Computed values

r2SCAN+SOC predicts that Nb₂Ti₂SeS in Imma (remark: doubtful: it includes the strain energy of another functional's geometry) has an energy relative to the composition-weighted average of TiNbSe and TiNbS in their P4/nmm forms of 2.869 meV per atom.